Computed values

r²SCAN on r²SCAN+rVV10 geometries run on bare amorphous InGaZnO4, surface In atom (bonded to 3 O, and to Ru of the adsorbate; 0.7 Å below the adsorbate-free surface's top heavy atom) beside intact adsorbed RuCp2, coverage 0.86 per nm² (remark: one small patch, and a learned potential made the glass; a bond of the surface opens) finished: ground-state QTAIM charge of In = 1.67 e, QTAIM charge of In in the presence of the core hole, including the hole's charge = 1.98 e
r²SCAN (VASP) run on Si [Fd-3m, #227], In substituting for Si at an intrinsic stacking fault (ISF) on (111), charge state -1 finished: Q_Bader(In), site nearest the fault plane = 0.2 e, d_min(In–Si) at the site closest to the fault plane = 2.524 Å, off-site shift Δr(In) at the site closest to the fault = 0.02 Å, net atomic charge of In from Bader analysis, far from the fault = 0.2 e, d_min(In–Si) far from the fault = 2.511 Å, distance of the In atom from its ideal site in the bulk-like region far from the fault = 0.00 Å